When a surface O atom (bonded to Hf, and to Hf of the adsorbate; accepting an H bond from O; level with the adsorbate-free surface's top heavy atom) beside the adsorbed product of the step O-H* + HfCp2Cl2 → O-Hf(C5H5)2Cl* + HCl on hydroxylated monoclinic HfO2(-111) surface (2.3 terminal OH/nm², 2.3 bridging OH/nm²) (surface coverage 0.76 nm⁻²) is calculated with r2SCAN+rVV10 (remark: the product may have lower forms), the bond length O-Hf is 2.02 Å, the bond length O-Hf (to the adsorbate) is 1.92 Å and the hydrogen-bond length from H to its acceptor (accepted from O) is 1.90 Å.